compound  symmetry  functional  modulus of rigidity [GPa]  Young's modulus E [GPa]
Gd₃TlO  Pm3̄m, No. 221  r2SCAN  46  116
CaPtCu  Imma, No. 74  PBEsol  51  133